[transition-state theory on HSE06-D3(BJ)//r²SCAN+rVV10 with a ωB97M-V cluster correction] a-SiO₂ with a surface fluorine concentration of 4.1 at./nm², etch step (*O)2SiF2 + HCl(g) → (*O)SiClF2 + *OH (HCl breaking the Si-O back bond; once the site has reacted with 1 HF), at the Si that starts bonded to F at 1.56, F at 1.57, O at 1.60 and O at 1.60 Å, whose 1.60 Å bond breaks, 1.45 nm² cell (remark: r2SCAN+rVV10 missed its lab check on barriers; one patch of a glass that a learned potential made; one site of one small amorphous model; the surface is metastable, as it has a lower form): log₁₀ of the barrier-crossing rate (s⁻¹ per free site) from the gas phase at 25 °C and 1 Torr = -18.6, log₁₀ of the barrier-crossing rate (s⁻¹ per free site) from the gas phase at 250 °C and 1 Torr = -9.7, log₁₀ of the barrier-crossing rate (s⁻¹ per free site) from the gas phase at 600 °C and 1 Torr = -4.9, log₁₀[k(25 °C)/s⁻¹] for reaction from the adsorbed complex = -13.5, log₁₀[k(250 °C)/s⁻¹] for reaction from the adsorbed complex = -3.1, log₁₀[k(600 °C)/s⁻¹] for reaction from the adsorbed complex = 2.4
[transition-state theory on r²SCAN+rVV10] (2×1) Si₀.₅Ge₀.₅(100) with one chlorine atom chemisorbed on each atom of the surface dimers, etch step (*GeCl)(*Si)2SiCl + HCl(g) → (*GeCl)(*Si)SiCl2 + *SiH (HCl breaking the Si-Si back bond), at the Si that starts bonded to Cl at 2.05, Si at 2.34, Si at 2.36 and Ge at 2.47 Å, whose 2.36 Å bond breaks, 1.22 nm² cell (remark: this method missed its lab check on barriers; one random arrangement of the alloy): log₁₀ of the barrier-crossing rate (s⁻¹ per free site) from the gas phase at 25 °C and 1 Torr = -21.4, log₁₀ of the barrier-crossing rate (s⁻¹ per free site) from the gas phase at 250 °C and 1 Torr = -11.0, log₁₀ of the barrier-crossing rate (s⁻¹ per free site) from the gas phase at 600 °C and 1 Torr = -5.3, log₁₀[k(25 °C)/s⁻¹] for reaction from the adsorbed complex = -15.3, log₁₀[k(250 °C)/s⁻¹] for reaction from the adsorbed complex = -4.0
[transition-state theory on rev-vdW-DF2//r²SCAN+rVV10] Ge(100)-(2×1) passivated with one I per dimer atom (two per dimer), etch step (*Ge)2(*GeI)GeI + H2O(g) → (*Ge)2GeI(OH) + *GeHI (H2O breaking the Ge-Ge dimer bond), 1.28 nm² cell (remark: r2SCAN+rVV10 missed its lab check on barriers): log10 r (r in s⁻¹ per free site) from the gas phase at 1 Torr, 25 °C = -27.5, log10 r (r in s⁻¹ per free site) from the gas phase at 1 Torr, 250 °C = -14.8, log10 r (r in s⁻¹ per free site) from the gas phase at 1 Torr, 600 °C = -7.8, log10 of the rate coefficient in s⁻¹ for crossing the activation barrier from the adsorbed state, 25 °C = -20.6
[transition-state theory on RPBE//r²SCAN+rVV10] clean (001) facet of m-WO₃, ligand transfer O* + SO2Cl2 → O-SO2Cl* + Cl*, which hands Cl to a top W atom (originally bonded to 5 O), 1.08 nm² cell (remark: not checked against measurements): log10 r (r in s⁻¹ per free site) from the gas phase at 1 Torr, 150 °C = -29.1, log10 r (r in s⁻¹ per free site) from the gas phase at 1 Torr, 250 °C = -23.4, log10 r (r in s⁻¹ per free site) from the gas phase at 1 Torr, 350 °C = -19.6
[transition-state theory on rev-vdW-DF2//r²SCAN+rVV10] NH₂/NH-terminated a-Si₃N₄ (4.3 NH₂ nm⁻², 4.3 NH nm⁻²), etch step (*N)2SiF2 + HF(g) → (*N)SiF3 + *NH (HF breaking the Si-N back bond, with a neighbouring group of the surface as the proton's relay; once the site has reacted with 1 HF), at the Si that starts bonded to F at 1.59, F at 1.60, N at 1.72 and N at 1.73 Å, whose 1.73 Å bond breaks, 1.16 nm² cell (remark: r2SCAN+rVV10 missed its lab check on barriers; its edge-sharing tetrahedra may be unusually reactive; one patch of a glass that a learned potential made; one site of one small amorphous model; the surface is metastable, as it has a lower form): log₁₀ of the barrier-crossing rate (s⁻¹ per free site) from the gas phase at 250 °C and 1 Torr = -0.2, log₁₀ of the barrier-crossing rate (s⁻¹ per free site) from the gas phase at 600 °C and 1 Torr = 1.3, log₁₀[k(25 °C)/s⁻¹] for reaction from the adsorbed complex = -5.1, log₁₀[k(250 °C)/s⁻¹] for reaction from the adsorbed complex = 2.9, log₁₀[k(600 °C)/s⁻¹] for reaction from the adsorbed complex = 7.1
[transition-state theory on HSE06-D3(BJ)//r²SCAN+rVV10] H-terminated 4H-SiC(0001) (one H per surface Si atom), etch step (*C)3Si• + BCl3(g) → (*C)3SiCl + BCl2(g) (the dangling bond taking Cl from BCl3), 0.98 nm² cell (remark: this method missed its lab check on barriers; on the hexagonally stacked one of this polytype's two terraces; semilocal DFT tends to lower or remove radicals' barriers): log₁₀ of the barrier-crossing rate (s⁻¹ per free site) from the gas phase at 25 °C and 1 Torr = -1.8, log₁₀ of the barrier-crossing rate (s⁻¹ per free site) from the gas phase at 250 °C and 1 Torr = -0.1, log₁₀ of the barrier-crossing rate (s⁻¹ per free site) from the gas phase at 600 °C and 1 Torr = 0.9, log₁₀[k(25 °C)/s⁻¹] for reaction from the adsorbed complex = 2.8, log₁₀[k(250 °C)/s⁻¹] for reaction from the adsorbed complex = 6.9, log₁₀[k(600 °C)/s⁻¹] for reaction from the adsorbed complex = 9.1
[transition-state theory on HSE06-D3(BJ)//r²SCAN+rVV10 with a CCSD(T) cluster correction] Si(110), with one H on each top Si atom, etch step (*Si)(*SiH)Si(OH)2 + HF(g) → (*SiH)SiF(OH)2 + *SiH (HF breaking the Si-Si back bond; once the site has reacted with 1 H2O), 1.25 nm² cell (remark: r2SCAN+rVV10 missed its lab check on barriers): log₁₀ of the barrier-crossing rate (s⁻¹ per free site) from the gas phase at 25 °C and 1 Torr = -19.0, log₁₀ of the barrier-crossing rate (s⁻¹ per free site) from the gas phase at 250 °C and 1 Torr = -9.5, log₁₀ of the barrier-crossing rate (s⁻¹ per free site) from the gas phase at 600 °C and 1 Torr = -4.3, log₁₀[k(25 °C)/s⁻¹] for reaction from the adsorbed complex = -16.0, log₁₀[k(250 °C)/s⁻¹] for reaction from the adsorbed complex = -3.5, log₁₀[k(600 °C)/s⁻¹] for reaction from the adsorbed complex = 3.2
[transition-state theory on rev-vdW-DF2//r²SCAN+rVV10] otherwise H-covered GaN(0001), strained by +3.0% in its plane, reaction NH3(g) + CH3* → NH2* + CH4(g) (exchange with a surface group; the molecule's H atom bonds to the surface group's C atom, and the rest of the molecule stays on the surface) at a surface Ga atom, H on three top atoms in four, a neighbouring Ga bears H, 1.11 nm² cell (remark: not checked against measurements): log10 r (r in s⁻¹ per free site), from the gas phase at 1 Torr and 700 °C = 3.4, log10 r (r in s⁻¹ per free site), from the gas phase at 1 Torr and 900 °C = 3.2, log10 r (r in s⁻¹ per free site), from the gas phase at 1 Torr and 1100 °C = 3.1, lg(k/s⁻¹), adsorbed state → TS, at 700 °C = 6.2, lg(k/s⁻¹), adsorbed state → TS, at 900 °C = 7.3, lg(k/s⁻¹), adsorbed state → TS, at 1100 °C = 8.2
[transition-state theory on HSE06-D3(BJ)//r²SCAN+rVV10] H-covered diamond(001)-2×1, reaction SiH3(g) + H* → SiH4(g) (abstraction by a radical) at a surface C atom, 1.01 nm² cell (remark: r2SCAN+rVV10 missed its lab check on barriers): log10 r (r in s⁻¹ per free site), from the gas phase at 1 Torr and 700 °C = 1.4, log10 r (r in s⁻¹ per free site), from the gas phase at 1 Torr and 900 °C = 2.0, log10 r (r in s⁻¹ per free site), from the gas phase at 1 Torr and 1100 °C = 2.4
[transition-state theory on rev-vdW-DF2//r²SCAN+rVV10] otherwise clean 2×2 reconstruction of the GaAs(111)A face, reaction AsH3(g) + Cl* → AsH2* + HCl(g) (exchange with a surface group; the molecule's H atom bonds to the surface group's Cl atom, and the rest of the molecule stays on the surface) at a surface Ga atom, a neighbouring As bears H, 1.66 nm² cell (remark: not checked against measurements; the products lie above the transition state): log10 r (r in s⁻¹ per free site), from the gas phase at 1 Torr and 400 °C = -3.0, log10 r (r in s⁻¹ per free site), from the gas phase at 1 Torr and 550 °C = -1.9, log10 r (r in s⁻¹ per free site), from the gas phase at 1 Torr and 700 °C = -1.2, lg(k/s⁻¹), adsorbed state → TS, at 400 °C = 4.0, lg(k/s⁻¹), adsorbed state → TS, at 550 °C = 5.5, lg(k/s⁻¹), adsorbed state → TS, at 700 °C = 6.5
[transition-state theory on RPBE//r²SCAN+rVV10] amorphous HfO₂ at zero adsorbate coverage, etch step SOCl2(g) → Cl (on 1 Hf) + SOCl (on 1 Hf and 1 O), with the surface's O-Hf formed, and Hf-O parted (SOCl2 breaking its S-Cl bond), 1.19 nm² cell (remark: not checked against measurements; one patch of a glass that a learned potential made): log10 r (r in s⁻¹ per free site) from the gas phase at 1 Torr, 600 °C = -1.3, log10 of the rate coefficient in s⁻¹ for crossing the activation barrier from the adsorbed state, 25 °C = 3.8, log10 of the rate coefficient in s⁻¹ for crossing the activation barrier from the adsorbed state, 250 °C = 7.3, log10 of the rate coefficient in s⁻¹ for crossing the activation barrier from the adsorbed state, 600 °C = 9.2
[transition-state theory on rev-vdW-DF2//r²SCAN+rVV10] clean AlAs(001)-c(4×4)β, reaction Si2H6(g) → SiH3* + SiH3* (dissociative adsorption) at the two atoms of one dimer (bare As and bare As), the dimer is the middle one of its block, 1.28 nm² cell (remark: r2SCAN+rVV10 missed its lab check on barriers): log10 of the barrier-crossing rate in s⁻¹ per vacant site from the gas phase at 400 °C and 1 Torr = -8.1, log10 of the barrier-crossing rate in s⁻¹ per vacant site from the gas phase at 550 °C and 1 Torr = -6.2, log10 of the barrier-crossing rate in s⁻¹ per vacant site from the gas phase at 700 °C and 1 Torr = -4.8, log10(kf/s⁻¹) at 400 °C starting from the adsorbed pre-reaction complex = -0.4, log10(kf/s⁻¹) at 550 °C starting from the adsorbed pre-reaction complex = 1.9, log10(kf/s⁻¹) at 700 °C starting from the adsorbed pre-reaction complex = 3.5